Computed values

| Compound | Symmetry | System | Theory | Remark | eQV_zz/h for ³⁵Cl [MHz] |
|---|---|---|---|---|---|
| 4H-SiC | P63mc, hexagonal | Mg-Cl pair (Mg_Si–Cl_C), 4H polytype, charge 0, spin 1/2, on the hexagonal site of C and the quasi-cubic site of Si, about C1 symmetry, nucleus: Cl with 3 Si at 2.21 to 2.47 Å and 1 Mg at 2.32 Å, part of the defect, 2.47 Å from the atom with the most spin | r2SCAN on HSE06 geometries | the sign means little, as η is near 1 | 18.2 |